We ran DFT (r2SCAN) on neutral Pd on the Ru site (PdRu) in tetragonal Zr4RuPd (P4/mmm, #123) (vs. pure elements, 24 atoms/cell) and found that its defect formation energy is -0.11 eV.
When CsRb2Ag3AsP (R3m) is calculated with rSCAN, the energy of formation is -0.40 eV/atom.
When triclinic Hf2Nb2SeS3Te4 (P1, #1) is calculated with DFT (LDA) (remark: doubtful: it includes the strain energy of another functional's geometry), the energy of mixing from HfNbSe2Te2 and HfNbS2Te2 in the Cm structure is 5.496 meV/atom.
When Ti3W3Al2 (R32) is calculated with r²SCAN+SOC, the density of states within about 0.2 eV of the Fermi level is 1.017 states/eV per atom.
We ran hybrid DFT (HSE06) on a cubic IrSn2(3 1 1) slab (Fm-3m, #225) (9.6 Å thick film) and found that its density of states within about 0.2 eV of the Fermi level is 0.457 states/eV per atom.
When Ru incorporated on the Al sublattice (RuAl) in CsCl-type rhodium aluminide (doped with 6.25% ruthenium) is calculated with PBEsol+DMFT, the largest lasting moment of a d shell in the paramagnet is 1.363 μB and the largest instantaneous moment of a d shell is 1.902 μB.
We ran PET-OMat-S+D3(BJ) (machine-learned potential) on Cd incorporated on the In sublattice (CdIn) in cubic LiZrPdIn (F-43m, #216) (1 out of 8) and found that its substitution energy is 0.72 eV.
We ran DFT (r2SCAN) on the (10-10) surface of Ti7Ni3 (P63mc) (13.5 Å film) and found that its density of states within about 0.2 eV of the Fermi level is 1.163 states/eV per atom.